DFT results

With DFT (r2SCAN), we obtain for CsMg4Al8P3Te12 (I-4) a magnetic moment per atom of 0.0 μ_B/atom.
With DFT (r2SCAN), we obtain for MgHfAs2 (P3m1) a magnetic moment per atom of 0.0 μ_B/atom.
Calculations on MnFe (Pmma) with DFT (r2SCAN) yield a magnetic moment per atom of 0.0 μ_B/atom.
With DFT (r2SCAN), we obtain for Li5V12O30 (P2/m) (remark: the magnetic order is undecided) a magnetic moment per atom of 0.1 μ_B/atom.
Calculations on Cu2HgSiS4 (Pmn21) with hybrid DFT (HSE06) yield a magnetic moment per atom of 0.0 μ_B/atom.
Calculations on Sr2CaTi3Si3 (P63/mcm) with DFT (r2SCAN) yield a magnetic moment per atom of 0.0 μ_B/atom.
With DFT (r2SCAN), we obtain for HfPt5Si (P4/mmm) a magnetic moment per atom of 0.0 μ_B/atom.
With r2SCAN+rVV10, we obtain for BiZnHf2Ti3NbO16 (P-1) a magnetic moment per atom of 0.0 μ_B/atom.
With DFT (r2SCAN), we obtain for Be5TiN4 (Pnnm) a magnetic moment per atom of 0.0 μ_B/atom.
Calculations on BaSrZrO4 (Pnma) with hybrid DFT (HSE06) yield a magnetic moment per atom of 0.0 μ_B/atom.
Calculations on Mn2RuSn (I-4m2) with DFT (r2SCAN) yield a magnetic moment per atom of 0.0 μ_B/atom.
Calculations on Sc8In23MoS48 (R3) with DFT (r2SCAN) (remark: the magnetic order is undecided) yield a magnetic moment per atom of 0.0 μ_B/atom.
With DFT-LDA, we obtain for La2Pt6Si (R-3m) a magnetic moment per atom of 0.0 μ_B/atom.
Calculations on LiNi4Co4Ga3O16 (C2) with DFT (r2SCAN) (remark: the magnetic order is undecided) yield a magnetic moment per atom of 0.2 μ_B/atom.
With r2SCAN+U, we obtain for Ba2NiPtO6 (P-3m1) a magnetic moment per atom of 0.0 μ_B/atom.
With HSE06+D3, we obtain for Mg3CdTe4 (P-43m) a magnetic moment per atom of 0.0 μ_B/atom.
With DFT (r2SCAN), we obtain for Sc5Ru3 (P63/mcm) a magnetic moment per atom of 0.0 μ_B/atom.
Calculations on SiSe2 (I-42d) with DFT (r2SCAN) yield a magnetic moment per atom of 0.0 μ_B/atom.
Calculations on Bi12TeO20 (I23) with r2SCAN+rVV10 yield a magnetic moment per atom of 0.0 μ_B/atom.
Calculations on CsCuMo3O10 (Pnma) with r2SCAN+U yield a magnetic moment per atom of 0.0 μ_B/atom.
With DFT (r2SCAN), we obtain for Gd2MgHfO6 (P21/c) a magnetic moment per atom of 0.0 μ_B/atom.
Calculations on PbCu16Ga16Se16S15 (P2) with r2SCANh yield a magnetic moment per atom of 0.0 μ_B/atom.
With hybrid DFT (HSE06), we obtain for La5YSc4Al5SiO23N (P1) a magnetic moment per atom of 0.0 μ_B/atom.
Calculations on Rb2GaO2F (Pna21) with DFT (r2SCAN) yield a magnetic moment per atom of 0.0 μ_B/atom.